DFT results

We ran SevenNet-0 (machine-learned potential) on V6CoPd in Pm-3 and found that its cell volume per atom is 13.3 A^3/atom.